DFT results

PET-OMAD-S (machine-learned potential) run on ZrTaSiGe (Pmmm, #47) finished: energy of mixing ΔE_mix (reference states: Zr₂SiGe and Ta₂SiGe, both in space group Pmmm) = 17.97 meV atom⁻¹